Relaxed structures from a DFT study of the etch step (*Si)(*SiH)2SiF + HF(g) + H2O(g) → (*Si)(*SiH)SiF2 + *SiH2 + H2O(g) (HF breaking the Si-Si chain bond, with H2O as the proton's relay) on Si(110), with one H on each top Si atom

They can include metastable forms, forms that only their symmetry keeps from distorting, and reference structures, such as a clean host or a free molecule. Many lattices were held, and may come from another functional. Learned potentials proposed many of the starting structures, and made any amorphous part.

A slab (2 F, 26 H, 1 O and 60 Si atoms), relaxed in r2SCAN+rVV10 with the first 24 atoms held:
89
Lattice="11.531 0 0 0 10.8715 0 0 0 27.5" pbc="T T F"
H 0 0.874 6
H 3.844 0.874 6
H 7.687 0.874 6
H 1.922 3.203 6
H 5.766 3.203 6
H 9.609 3.203 6
H 0 6.309 6
H 3.844 6.309 6
H 7.687 6.309 6
H 1.922 8.639 6
H 5.766 8.639 6
H 9.609 8.639 6
Si 0 0 7.214
Si 3.844 0 7.214
Si 7.687 0 7.214
Si 1.922 4.077 7.214
Si 5.766 4.077 7.214
Si 9.609 4.077 7.214
Si 0 5.436 7.214
Si 3.844 5.436 7.214
Si 7.687 5.436 7.214
Si 1.922 9.513 7.214
Si 5.766 9.513 7.214
Si 9.609 9.513 7.214
Si 0.001 1.359 9.126
Si 3.843 1.358 9.128
Si 7.687 1.358 9.128
Si 1.922 2.717 9.127
Si 5.765 2.715 9.121
Si 9.61 2.716 9.126
Si 0 6.796 9.126
Si 3.842 6.798 9.124
Si 7.687 6.799 9.122
Si 1.921 8.155 9.127
Si 5.764 8.155 9.127
Si 9.609 8.155 9.127
Si 0.001 -0.001 11.044
Si 3.845 0.002 11.048
Si 7.684 0.001 11.048
Si 1.922 4.077 11.043
Si 5.764 4.084 11.03
Si 9.61 4.078 11.041
Si 0.001 5.435 11.043
Si 3.842 5.438 11.04
Si 7.688 5.436 11.035
Si 1.924 9.513 11.045
Si 5.764 9.512 11.048
Si 9.608 9.515 11.044
Si 7.684 6.794 12.949
Si 0.003 1.359 12.961
Si 3.846 1.363 12.968
Si 7.681 1.363 12.966
Si 1.923 2.721 12.963
Si 5.763 2.733 12.951
Si 9.609 2.711 12.954
Si 0.001 6.797 12.959
Si 3.847 6.786 12.963
Si 1.925 8.151 12.962
Si 5.764 8.154 12.969
Si 9.609 8.152 12.959
Si 1.921 4.084 14.875
Si 5.761 4.12 14.853
Si 9.613 4.091 14.851
Si 0.003 5.43 14.867
Si 3.829 5.445 14.899
Si 7.698 5.445 14.874
Si 1.924 9.52 14.869
Si 5.764 9.517 14.883
Si 9.608 9.52 14.866
Si 0 10.859 14.866
Si 3.845 10.864 14.877
Si 7.685 10.86 14.872
H 3.835 0.863 16.09
H 7.7 0.859 16.088
H 11.527 0.86 16.08
F 5.788 3.074 16.113
H 1.907 3.21 16.086
H 9.618 3.219 16.072
H 3.807 6.341 16.087
H 7.741 6.34 16.065
H 11.518 6.297 16.085
H 1.919 8.648 16.082
H 5.768 8.64 16.092
H 9.61 8.65 16.081
H 7.115 3.145 17.559
F 5.796 5.624 17.769
H 8.388 3.877 18.021
H 6.459 4.982 18.024
O 7.458 3.746 18.236

A slab (2 F, 26 H, 1 O and 60 Si atoms), relaxed in r2SCAN+rVV10 with the first 24 atoms held:
89
Lattice="11.531 0 0 0 10.8715 0 0 0 27.5" pbc="T T F"
H 0 0.874 6
H 3.844 0.874 6
H 7.687 0.874 6
H 1.922 3.203 6
H 5.766 3.203 6
H 9.609 3.203 6
H 0 6.309 6
H 3.844 6.309 6
H 7.687 6.309 6
H 1.922 8.639 6
H 5.766 8.639 6
H 9.609 8.639 6
Si 0 0 7.214
Si 3.844 0 7.214
Si 7.687 0 7.214
Si 1.922 4.077 7.214
Si 5.766 4.077 7.214
Si 9.609 4.077 7.214
Si 0 5.436 7.214
Si 3.844 5.436 7.214
Si 7.687 5.436 7.214
Si 1.922 9.513 7.214
Si 5.766 9.513 7.214
Si 9.609 9.513 7.214
Si 0.016 1.375 9.113
Si 3.847 1.363 9.133
Si 7.68 1.366 9.123
Si 1.933 2.725 9.125
Si 9.609 2.709 9.119
Si 3.845 6.785 9.136
Si 7.679 6.792 9.12
Si 11.528 6.79 9.121
Si 1.92 8.143 9.119
Si 5.759 8.153 9.124
Si 9.607 8.153 9.121
Si 5.766 2.73 9.155
Si 0.023 0.031 11.029
Si 7.674 0.014 11.04
Si 9.603 4.061 11.034
Si 7.693 5.43 11.034
Si 11.524 5.412 11.024
Si 1.918 9.5 11.03
Si 5.751 9.526 11.032
Si 9.629 9.578 10.988
Si 3.823 10.869 11.048
Si 1.923 4.061 11.059
Si 5.763 4.063 11.118
Si 3.846 5.417 11.058
Si 7.776 6.931 12.832
Si 11.52 6.794 12.908
Si 1.928 8.102 12.919
Si 5.783 8.158 12.934
Si 9.679 8.25 12.888
Si 3.8 1.295 13.011
Si 7.675 1.339 12.987
Si 11.521 1.361 12.973
Si 1.911 2.719 12.996
Si 5.725 2.653 13.041
Si 9.587 2.712 12.96
Si 3.877 6.769 12.972
H 6.519 4.976 14.372
Si 7.824 5.634 14.729
Si 9.575 4.106 14.847
Si 11.472 5.468 14.833
Si 1.87 9.421 14.832
Si 1.844 4.129 14.886
Si 3.777 5.46 14.931
Si 5.767 9.474 14.865
Si 9.613 9.522 14.857
Si 3.791 10.725 14.891
Si 0.008 10.845 14.869
Si 7.676 10.835 14.888
Si 5.327 3.705 15.136
F 4.385 2.643 15.916
H 11.461 6.35 16.039
H 7.59 6.379 15.994
H 1.826 8.539 16.038
H 9.626 8.582 16.019
H 0.058 0.832 16.09
H 7.674 0.837 16.099
H 1.781 3.286 16.113
H 9.513 3.301 16.1
H 3.778 6.352 16.129
H 5.796 8.571 16.056
H 3.705 0.55 16.196
F 6.492 3.701 16.276
H 7.565 2.869 17.728
O 8.254 2.531 18.312
H 7.866 2.57 19.19

A slab (2 F, 26 H, 1 O and 60 Si atoms), relaxed in r2SCAN+rVV10 with the first 24 atoms held:
89
Lattice="11.531 0 0 0 10.8715 0 0 0 27.5" pbc="T T F"
H 0 0.874 6
H 3.844 0.874 6
H 7.687 0.874 6
H 1.922 3.203 6
H 5.766 3.203 6
H 9.609 3.203 6
H 0 6.309 6
H 3.844 6.309 6
H 7.687 6.309 6
H 1.922 8.639 6
H 5.766 8.639 6
H 9.609 8.639 6
Si 0 0 7.214
Si 3.844 0 7.214
Si 7.687 0 7.214
Si 1.922 4.077 7.214
Si 5.766 4.077 7.214
Si 9.609 4.077 7.214
Si 0 5.436 7.214
Si 3.844 5.436 7.214
Si 7.687 5.436 7.214
Si 1.922 9.513 7.214
Si 5.766 9.513 7.214
Si 9.609 9.513 7.214
Si 0 1.359 9.126
Si 3.842 1.359 9.127
Si 7.688 1.359 9.127
Si 1.921 2.717 9.126
Si 5.765 2.715 9.123
Si 9.609 2.716 9.126
Si -0.001 6.796 9.126
Si 3.843 6.797 9.125
Si 7.687 6.798 9.123
Si 1.921 8.154 9.126
Si 5.765 8.155 9.127
Si 9.609 8.155 9.127
Si 3.842 0.001 11.046
Si 7.685 0.001 11.046
Si 11.53 -0.001 11.043
Si 1.92 4.077 11.043
Si 5.764 4.082 11.035
Si 9.609 4.077 11.042
Si 3.841 5.436 11.041
Si 7.687 5.435 11.036
Si 11.529 5.436 11.043
Si 1.921 9.513 11.044
Si 5.764 9.514 11.046
Si 9.607 9.514 11.044
Si 7.681 6.796 12.949
Si 3.84 1.358 12.967
Si 7.688 1.359 12.967
Si 11.529 1.359 12.961
Si 1.92 2.718 12.961
Si 5.764 2.717 12.951
Si 9.608 2.719 12.961
Si 3.844 6.796 12.956
Si 11.528 6.794 12.961
Si 1.918 8.152 12.96
Si 5.763 8.158 12.967
Si 9.606 8.152 12.96
Si 5.763 4.125 14.83
Si 1.918 4.085 14.869
Si 9.609 4.084 14.871
Si 3.827 5.444 14.88
Si 7.701 5.445 14.872
Si 11.528 5.427 14.871
Si 1.92 9.52 14.869
Si 5.763 9.513 14.886
Si 9.605 9.519 14.869
Si 3.843 10.859 14.875
Si 7.682 10.859 14.873
Si 11.527 10.859 14.866
H 3.835 0.864 16.085
H 7.692 0.864 16.084
H 11.526 0.859 16.081
H 1.917 3.212 16.083
H 9.605 3.211 16.083
H -0.001 6.299 16.084
H 3.837 6.317 16.089
H 7.7 6.334 16.069
H 1.915 8.646 16.081
H 5.765 8.634 16.093
H 9.607 8.646 16.081
F 5.772 3.146 16.157
H 6.658 3.658 17.682
F 5.84 6.485 18.001
H 6.333 5.68 18.147
O 7.104 4.277 18.282
H 7.048 3.886 19.16

A slab (2 F, 26 H, 1 O and 60 Si atoms), relaxed in r2SCAN+rVV10 with the first 24 atoms held:
89
Lattice="11.531 0 0 0 10.8715 0 0 0 27.5" pbc="T T F"
H 0 0.874 6
H 3.844 0.874 6
H 7.687 0.874 6
H 1.922 3.203 6
H 5.766 3.203 6
H 9.609 3.203 6
H 0 6.309 6
H 3.844 6.309 6
H 7.687 6.309 6
H 1.922 8.639 6
H 5.766 8.639 6
H 9.609 8.639 6
Si 0 0 7.214
Si 3.844 0 7.214
Si 7.687 0 7.214
Si 1.922 4.077 7.214
Si 5.766 4.077 7.214
Si 9.609 4.077 7.214
Si 0 5.436 7.214
Si 3.844 5.436 7.214
Si 7.687 5.436 7.214
Si 1.922 9.513 7.214
Si 5.766 9.513 7.214
Si 9.609 9.513 7.214
Si -0.001 1.359 9.125
Si 3.844 1.359 9.128
Si 7.687 1.359 9.127
Si 1.922 2.715 9.125
Si 5.766 2.716 9.125
Si 9.609 2.716 9.126
Si 0 6.796 9.126
Si 3.844 6.798 9.122
Si 7.688 6.796 9.125
Si 1.922 8.154 9.126
Si 5.767 8.154 9.125
Si 9.608 8.154 9.127
Si 3.846 0.002 11.048
Si 7.685 0.004 11.048
Si 1.921 4.075 11.04
Si 5.766 4.08 11.041
Si 9.609 4.076 11.042
Si 0 5.433 11.04
Si 3.843 5.433 11.033
Si 7.688 5.434 11.04
Si 1.922 9.517 11.041
Si 5.766 9.513 11.043
Si 9.605 9.513 11.045
Si 11.528 10.87 11.042
Si 3.848 6.789 12.948
Si 1.922 8.142 12.948
Si 3.848 1.367 12.966
Si 7.684 1.367 12.967
Si 11.528 1.359 12.957
Si 1.919 2.714 12.956
Si 5.766 2.738 12.973
Si 9.608 2.721 12.962
Si 7.686 6.786 12.961
Si 11.527 6.791 12.959
Si 5.768 8.149 12.957
Si 9.606 8.15 12.959
Si 1.925 9.526 14.842
Si 1.915 4.079 14.862
Si 5.766 4.123 14.886
Si 9.607 4.086 14.872
Si 3.822 5.436 14.868
Si 7.7 5.448 14.895
Si 11.529 5.423 14.867
Si 5.776 9.516 14.864
Si 9.607 9.516 14.868
Si 3.854 10.859 14.869
Si 7.691 10.867 14.872
Si 11.527 10.86 14.864
H 3.84 0.844 16.095
H 0.011 0.855 16.081
H 7.689 0.862 16.089
H 1.916 3.208 16.076
H 9.617 3.209 16.081
H 0.008 6.297 16.079
H 3.759 6.337 16.053
H 7.735 6.343 16.085
H 1.907 8.647 16.061
H 5.78 8.638 16.074
H 9.611 8.648 16.084
F 5.756 3.135 16.168
H 3.306 8.301 17.378
F 5.727 6.431 17.792
H 5.018 7.046 17.949
O 3.815 8.123 18.181
H 4.126 8.983 18.483

A slab (2 F, 26 H, 1 O and 60 Si atoms), relaxed in r2SCAN+rVV10 with the first 24 atoms held:
89
Lattice="11.531 0 0 0 10.8715 0 0 0 27.5" pbc="T T F"
H 0 0.874 6
H 3.844 0.874 6
H 7.687 0.874 6
H 1.922 3.203 6
H 5.766 3.203 6
H 9.609 3.203 6
H 0 6.309 6
H 3.844 6.309 6
H 7.687 6.309 6
H 1.922 8.639 6
H 5.766 8.639 6
H 9.609 8.639 6
Si 0 0 7.214
Si 3.844 0 7.214
Si 7.687 0 7.214
Si 1.922 4.077 7.214
Si 5.766 4.077 7.214
Si 9.609 4.077 7.214
Si 0 5.436 7.214
Si 3.844 5.436 7.214
Si 7.687 5.436 7.214
Si 1.922 9.513 7.214
Si 5.766 9.513 7.214
Si 9.609 9.513 7.214
Si -0.001 1.358 9.126
Si 3.843 1.358 9.128
Si 7.688 1.358 9.127
Si 1.921 2.716 9.126
Si 5.766 2.714 9.12
Si 9.609 2.717 9.127
Si 0 6.796 9.126
Si 3.844 6.799 9.123
Si 7.689 6.798 9.124
Si 1.921 8.155 9.126
Si 5.767 8.155 9.127
Si 9.61 8.155 9.127
Si 3.845 0 11.047
Si 7.686 0.002 11.048
Si 1.921 4.078 11.041
Si 5.766 4.084 11.026
Si 9.609 4.077 11.043
Si -0.001 5.436 11.043
Si 3.843 5.436 11.036
Si 7.689 5.438 11.039
Si 1.922 9.514 11.045
Si 5.767 9.512 11.047
Si 9.606 9.512 11.046
Si 11.529 10.87 11.045
Si 5.767 2.733 12.944
Si 3.848 1.364 12.965
Si 7.684 1.363 12.966
Si 11.527 1.359 12.961
Si 1.921 2.712 12.954
Si 9.607 2.72 12.963
Si 3.848 6.793 12.953
Si 7.683 6.785 12.963
Si 11.53 6.796 12.961
Si 9.605 8.15 12.963
Si 1.922 8.15 12.959
Si 5.768 8.154 12.968
Si 5.769 4.114 14.847
Si 1.918 4.09 14.854
Si 9.609 4.084 14.874
Si 3.834 5.442 14.878
Si 7.699 5.442 14.899
Si 11.527 5.429 14.869
Si 1.921 9.52 14.865
Si 5.766 9.518 14.882
Si 9.605 9.521 14.87
Si 3.844 10.86 14.87
Si 7.684 10.865 14.876
Si 11.529 10.859 14.866
H 0.004 0.858 16.081
H 3.827 0.858 16.088
H 7.693 0.864 16.089
F 5.746 3.048 16.09
H 1.913 3.218 16.076
H 9.622 3.21 16.086
H 0.008 6.295 16.087
H 3.799 6.33 16.075
H 7.721 6.34 16.086
H 5.762 8.643 16.093
H 1.919 8.652 16.082
H 9.608 8.651 16.085
H 4.456 3.042 17.569
F 5.772 5.515 17.776
H 3.209 3.743 18.137
H 5.133 4.859 18.054
O 4.151 3.611 18.291

A slab (2 F, 26 H, 1 O and 60 Si atoms), relaxed in r2SCAN+rVV10 with the first 24 atoms held:
89
Lattice="11.531 0 0 0 10.8715 0 0 0 27.5" pbc="T T F"
H 0 0.874 6
H 3.844 0.874 6
H 7.687 0.874 6
H 1.922 3.203 6
H 5.766 3.203 6
H 9.609 3.203 6
H 0 6.309 6
H 3.844 6.309 6
H 7.687 6.309 6
H 1.922 8.639 6
H 5.766 8.639 6
H 9.609 8.639 6
Si 0 0 7.214
Si 3.844 0 7.214
Si 7.687 0 7.214
Si 1.922 4.077 7.214
Si 5.766 4.077 7.214
Si 9.609 4.077 7.214
Si 0 5.436 7.214
Si 3.844 5.436 7.214
Si 7.687 5.436 7.214
Si 1.922 9.513 7.214
Si 5.766 9.513 7.214
Si 9.609 9.513 7.214
Si 0.001 1.358 9.127
Si 3.843 1.358 9.127
Si 7.689 1.358 9.127
Si 1.922 2.717 9.127
Si 5.766 2.715 9.123
Si 9.611 2.716 9.123
Si 0.001 6.796 9.126
Si 3.844 6.798 9.125
Si 7.688 6.798 9.123
Si 1.921 8.155 9.127
Si 5.766 8.155 9.127
Si 9.611 8.154 9.126
Si 0.002 0 11.046
Si 1.923 4.078 11.044
Si 5.768 4.084 11.034
Si 9.614 4.08 11.033
Si 0.003 5.438 11.045
Si 3.844 5.437 11.041
Si 7.692 5.436 11.037
Si 1.923 9.51 11.047
Si 5.768 9.512 11.048
Si 9.613 9.509 11.046
Si 3.845 10.869 11.046
Si 7.692 10.869 11.045
Si 5.769 2.71 12.943
Si -0.001 1.365 12.961
Si 3.842 1.361 12.962
Si 7.701 1.365 12.957
Si 1.923 2.723 12.964
Si 9.614 2.735 12.954
Si 0.003 6.782 12.974
Si 3.85 6.797 12.959
Si 7.691 6.787 12.959
Si 1.921 8.149 12.965
Si 9.615 8.146 12.962
Si 5.773 8.153 12.969
Si 5.773 4.112 14.823
Si 1.919 4.084 14.879
Si 9.619 4.075 14.883
Si 0 5.427 14.896
Si 3.838 5.43 14.872
Si 7.706 5.433 14.883
Si 1.927 9.523 14.87
Si 5.772 9.529 14.873
Si 9.616 9.516 14.869
Si 0.003 10.863 14.866
Si 3.848 10.867 14.871
Si 7.698 10.864 14.863
H 9.625 3.129 16.033
H -0.001 0.858 16.084
H 3.849 0.867 16.084
H 7.706 0.867 16.079
H 1.929 3.207 16.088
H 0.005 6.304 16.102
H 3.864 6.301 16.086
H 7.662 6.324 16.076
H 9.613 8.648 16.085
H 1.926 8.654 16.085
H 5.778 8.671 16.096
F 5.774 3.145 16.158
H 6.951 3.178 17.571
F 9.384 5.063 17.895
H 8.721 4.391 18.055
H 8.002 2.368 18.341
O 7.619 3.248 18.271
